formula	symmetry	theory	mean atomic volume [A^3/atom]
CaPd2InGa	P4/nmm	DFT (r2SCAN)	20.4
SrCa3Pd4	P4/mmm	DFT (r2SCAN)	22.5